a-Al₂O₃ with F coverage of 7.2 nm⁻², Cl atom (bonded to Ti; Cl-Ti 2.25 Å) of intact adsorbed TiCl4, 0.90 nm⁻² coverage
functional: HSE06 ΔSCF on r2SCAN+rVV10 geometries
remark: its lab check passed, but had no case like this; one small patch, and a learned potential made the glass; the surface is metastable, as it has a lower form; partly dissociated, with a bond stretched by over 18%; a bond of the surface opens
core-level Cl 2p3/2 binding energy (from the vacuum level of the adsorbate-free surface, calibrated to one measured line): 204.80 eV

unpassivated silicon (100) in the p(2×2) tilted-dimer structure, Cl atom (bonded to Si of the surface; one of 2 alike) of reacted SOCl2 (split into OS (on Si) and 2 × Cl (on Si)), 0.85 nm⁻² coverage
functional: HSE06 ΔSCF on r2SCAN+rVV10 geometries
remark: its lab check passed, but had no case like this; other products may be lower
core-level Cl 2p3/2 binding energy (from the vacuum level of the adsorbate-free surface, calibrated to one measured line): 203.87 eV

clean Si-Co-Si trilayer-terminated CoSi₂(111), Cl atom (bonded to Ta, and to Si of the surface; one of 2 alike) of intact adsorbed TaCl5, 0.91 nm⁻² coverage
functional: RPBE ΔSCF on r2SCAN+rVV10 geometries
remark: its lab check passed, but had no case like this; at best metastable, as a reacted form is lower
core-level Cl 2p3/2 binding energy (from the Fermi level, calibrated to one measured line): 198.95 eV

clean Rh(111), Cl atom (in AlCl2; bonded to Al, and to Rh of the surface) of the adsorbed product of the step AlCl3 → AlCl2* + Cl*, 1.01 nm⁻² coverage
functional: PBEsol ΔSCF on r2SCAN+rVV10 geometries
remark: its lab check passed, but had no case like this; the product may have lower forms
core-level Cl 2p3/2 binding energy (from the Fermi level, calibrated to one measured line): 198.46 eV

bare Ir(111), Cl atom (bonded to Mo, and to Ir of the surface; Cl-Mo 2.57 Å, Cl-surface Ir 2.38 Å; one of 2 alike) of intact adsorbed MoOCl4, coverage 0.98 per nm²
functional: r2SCAN ΔSCF on r2SCAN+rVV10 geometries
remark: its lab check passed, but had no case like this; partly dissociated, with a bond stretched by over 18%; at best metastable, as a reacted form is lower
core-level Cl 2p3/2 binding energy (from the Fermi level, calibrated to one measured line): 198.01 eV

bare Co(0001), Cl atom (bonded to 3 Co of the surface) of the adsorbed product of the step HfCl4 → HfCl3* + Cl*, coverage 1.19 per nm²
functional: r2SCAN ΔSCF on r2SCAN+rVV10 geometries
remark: its lab check passed, but had no case like this; the product may have lower forms
core-level Cl 2p3/2 binding energy (from the Fermi level, calibrated to one measured line): 198.64 eV

(1̄11)-oriented monoclinic HfO₂ after surface hydroxylation (2.3 × 10¹⁴ terminal and 2.3 × 10¹⁴ bridging OH groups/cm²), Cl atom (in Cl3MoO; bonded to Mo, and to Hf of the surface; Cl-Mo 2.47 Å, Cl-surface Hf 2.70 Å; one of 2 alike) of the adsorbed product of the step O-H* + MoOCl4 → O-MoOCl3* + HCl, 0.76 nm⁻² coverage
functional: HSE06 ΔSCF on r2SCAN+rVV10 geometries
remark: its lab check passed, but had no case like this; the product may have lower forms
core-level Cl 2p3/2 binding energy (from the vacuum level of the adsorbate-free surface, calibrated to one measured line): 204.03 eV

bare RuAl(110) surface, Cl atom (bonded to Al and 2 Ru of the surface; one of 2 alike) of reacted SiMe2Cl2 (split into C2H6Si (on Ru) and 2 × Cl (on Al and Ru)), 1.00 nm⁻² coverage
functional: r2SCAN ΔSCF on r2SCAN+rVV10 geometries
remark: its lab check passed, but had no case like this; other products may be lower
core-level Cl 2p3/2 binding energy (from the Fermi level, calibrated to one measured line): 198.83 eV